1. orthorhombic ZrSi₂C₂Sn (Imm2): MACE-MPA-0 (machine-learned potential) lowest optical phonon at the zone centre (negative if imaginary) 58.21 cm⁻¹
2. Cd2MgSe3 (I-4m2): HSE06@PBE calculated band gap 2.0 eV